Calculated properties

crystal  symmetry  case  method  N↑ − N↓ summed over all C atoms [electrons]  N↑ − N↓ summed over all Cl atoms [electrons]  N↑ − N↓ summed over all F atoms [electrons]  N↑ − N↓ summed over all Si atoms [electrons]
4H-SiC  P63mc  Cl on C's site next to interstitial F, 4H polytype, charge +1, spin 1/2, on the hexagonal site of C, about C1 symmetry  HSE06 hybrid DFT  0.25  0.02  0.01  0.72